First-principles data

With r2SCAN, we obtain for double perovskite WCa3O6 an effective mass of electrons of 1.32 mₑ.
Calculations on monoclinic Ba3Ge2P4 (#14) with HSE06 with spin-orbit coupling where it matters, over all directions yield an effective mass of electrons of 0.81 mₑ.